Ru(dmbd) adsorbed on Ru(0001), dmbd: 2,3-dimethylbutadiene / optB88-vdW//rev-vdW-DF2 (remark: the same calculation in rev-vdW-DF2 missed its lab check) / formation energy (against Ru(s), CH4(g) and H2(g)): 4.64 eV
MoCp(NO) adsorbed on Mo(321) / r²SCAN+rVV10//rev-vdW-DF2 (remark: the same calculation in rev-vdW-DF2 missed its lab check; some starts fell apart, so it may be short-lived) / formation energy (against Mo(s), CH4(g), NH3(g), H2O(g) and H2(g)): 4.87 eV
single F-for-O substitution in amorphous-phase InGaZnO4, at an O site originally bonded to Ga at 1.89 Å, Ga at 1.89 Å, In at 2.20 Å, Fermi level at the conduction band minimum, against ½F2 and ½O2 / DD-PBE0 (remark: a learned potential made the glass; not checked against measurements; one site in one model) / formation energy (charge +1): -0.43 eV / formation energy (charge -1): 0.13 eV